Simulation summary

a-SiO2 slab with 4.1 surface OH per nm², reaction [C2H3O2]* + AlMe2(OiPr) → Me* + [C2H3O2]AlMe(OiPr) (AlMe2(OiPr) = isopropoxodimethylaluminium) at a full inhibitor layer of acetic acid (bound by AcOH + OH* → C2H3O2* + H2O; 3.4 per nm²), less one molecule per cell,, 10 Pa gas pressure, 1.45 nm² cell by transition-state theory on optB88-vdW//r2SCAN+rVV10 (remark: not checked against measurements; a higher saddle may lie on the way; an unconfirmed saddle; one patch of a glass that a learned potential made; the slab has a lower form; with estimated vibrations) -> log10 of the rate constant of the reaction from the adsorbed state in s⁻¹ (250 °C) -1.9